Calculated properties

Calculations on a (110) film of TaNiGa (about 12 Å thick) with GGA-PBEsol yield a density of states within about 0.2 eV of the Fermi energy of 0.621 states/eV per atom.
With GGA-PBEsol, we obtain for a Bi<sub>S</sub> center (next to 3 Cr and 1 Ni) in Cr<sub>4</sub>NiGaS<sub>8</sub> (No. 119) (1 in 16) a density of states within about 0.4 eV of the Fermi energy of 0.435 states/eV per atom, a degree of spin polarisation around E<sub>F</sub> of 28.99 %, a net magnetic moment of the simulation cell (spin only) of 20.87 Bohr magnetons and a maximum spin magnetic moment on a single atom of 2.703 Bohr magnetons.
With rMS-RPBEl, we obtain for an AgCdGaTe<sub>3</sub>(010) slab (No. 8) (6.7 Å film) a valence band maximum below the vacuum level of 5.04 eV.
With HSE, we obtain for a Cu<sub>5</sub>GaAl<sub>2</sub>(100) slab (No. 139) (10.5 Å film) a workfunction of 4.73 eV.
Calculations on a P<sub>S</sub> center in CaAg<sub>2</sub>GaS<sub>4</sub> (No. 121) (1 in 16) with r²SCAN yield a substitution energy E<sub>sub</sub> of 1.84 eV.
Calculations on a Sr<sub>2</sub>PtZn(010) slab (No. 11) (6.6 Å film) with GGA-PBEsol yield a workfunction of 2.88 eV.
Calculations on the (110) surface of UCo (I213) (4.4 Å film) with SOGGA (remark: doubtful: it includes the strain energy of another functional's geometry) yield a specific surface energy of 2.42 J m-2.
Calculations on the (101) surface of Sc3Co2Zn (P4/mmm) (11.8 Å film) with vdW-DF (remark: doubtful: it includes the strain energy of another functional's geometry) yield a specific surface energy of 1.93 J m-2.
With GGA-PBEsol, we obtain for a SrHfPt(100) slab (No. 129) (11.7 Å film) a density of states within about 0.2 eV of the Fermi energy of 1.214 states/eV per atom.
With HSE, we obtain for Co<sub>2</sub>VSi<sub>2</sub> (No. 139) (remark: doubtful: the cells may be in different spin or electronic states, so their differences needn't come from the stated change) a density of states within about 0.4 eV of the Fermi energy of 0.341 states/eV per atom.
With HSE, we obtain for Ni3PtSi4Ge4 (I4/mmm) a calculated band-gap energy of 0.00 eV.
With HSE, we obtain for a V<sub>2</sub>Ir<sub>3</sub>Zn(101) slab (No. 123) (10.7 Å film) a calculated band-gap energy of 0.00 eV.